| compound | space group | case | method | result |
|---|---|---|---|---|
| F₄InNa | I4₁/amd | ion: F, by: vacancy | the learned potential PET-MAD (on structures that it relaxed and DFT didn't) | activation energy for F vacancy hopping (machine-learned force field) 0.04 eV; MLIP migration energy for three-dimensional vacancy-mediated F diffusion 0.12 eV |
| F₄VZn | Cmmm | ion: F, by: vacancy, directions: 1 | a learned potential (on structures that it relaxed and DFT didn't) | activation energy for F vacancy hopping (machine-learned force field) 0.57 eV |